Computed values

r2SCAN+rVV10 predicts that the reaction Mo(PhEt)2 → MoC8H10* + C8H10* (Mo(PhEt)2 = bis(ethylbenzene)molybdenum) on Cu(111) (clean surface) (1.48 nm² cell) (remark: the saddle may be that of another motion) has a Bader charge of the reacting Cu atom at the transition state of -0.09 e and a Bader charge of the reacting Mo atom at the transition state of 1.10 e.